With PBEsol, we obtain for HfMoO5 (space group #6) (-0.75% biaxial strain in the (001) plane) a directionally averaged hole effective mass (harmonic mean) of 1.920 m₀, an energy difference ΔE with respect to the unstrained lattice of 1.483 meV per atom and a mean in-plane stress (negative in compression) of -2.034 GPa.
With PBEsol, we obtain for YHf2TaO8 (space group I-4) (remark: doubtful) a directionally averaged hole effective mass (harmonic mean) of 1.811 m₀.
Calculations on CdInAlO4 (space group #160) (+1.6% biaxial strain in the (11-20) plane) with revPBE+D3 (remark: doubtful) yield a directionally averaged hole effective mass (harmonic mean) of 2.717 m₀.
With r2SCAN, we obtain for ZnSiO3 (space group Pnma) a directionally averaged hole effective mass (harmonic mean) of 2.086 m₀.
Calculations on Tl4Au6S5 (space group #157) with PBEsol yield a directionally averaged hole effective mass (harmonic mean) of 0.891 m₀.
With r2SCAN, we obtain for YScInN3 (space group #107) (+2% biaxial strain in the (100) plane) a directionally averaged hole effective mass (harmonic mean) of 0.397 m₀, an energy difference ΔE with respect to the unstrained lattice of 11.96 meV per atom and a mean in-plane stress (negative in compression) of 7.117 GPa.
Calculations on Lu2Si2O7 (lutetium pyrosilicate) (space group #227) with MS2 yield a directionally averaged hole effective mass (harmonic mean) of 1.330 m₀.
With PBEsol, we obtain for InGa3Al2As6 (space group #156) (-1% biaxial strain in the (11-20) plane) (remark: doubtful: the gap is so narrow that the bands may be inverted) a directionally averaged hole effective mass (harmonic mean) of 0.144 m₀.
With GLLB-SC, we obtain for ordered In0.5Ga0.5Se (space group #187) (+1.6% biaxial strain in the (0001) plane) a directionally averaged hole effective mass (harmonic mean) of 0.248 m₀.
With rVV10, we obtain for ordered GeS0.5Se0.5 (space group #31) a directionally averaged hole effective mass (harmonic mean) of 0.392 m₀, a Voigt–Reuss–Hill shear modulus of 17.09 GPa, a Hill Young's modulus E_H of 42.94 GPa and a Poisson's ratio (Voigt–Reuss–Hill average) of 0.257.
Calculations on matlockite-type yttrium oxychloride with PBE yield a directionally averaged hole effective mass (harmonic mean) of 0.980 m₀.
With TPSS, we obtain for Hf3ZrSe8 (space group P-4m2) (remark: doubtful: the gap is so narrow that the bands may be inverted) a directionally averaged hole effective mass (harmonic mean) of 0.280 m₀.
With LDA, we obtain for Ge2O3 (space group #63) a directionally averaged hole effective mass (harmonic mean) of 1.536 m₀, a Voigt–Reuss–Hill shear modulus of 61.18 GPa, a Hill Young's modulus E_H of 149.1 GPa and a Poisson's ratio (Voigt–Reuss–Hill average) of 0.219.
Calculations on TiSiN2O (space group Cc) with PBE (remark: doubtful) yield a directionally averaged hole effective mass (harmonic mean) of 2.213 m₀.
With PBEsol, we obtain for Sr2AlTaO6 (strontium aluminum tantalate) (space group #123) (+1% biaxial strain in the (001) plane) (remark: doubtful) a directionally averaged hole effective mass (harmonic mean) of 1.237 m₀.
With rev-vdW-DF2, we obtain for CsKGe2Br6 (space group Pm) (-3% uniaxial strain along [100], other dimensions held) (remark: doubtful) a directionally averaged hole effective mass (harmonic mean) of 2.138 m₀.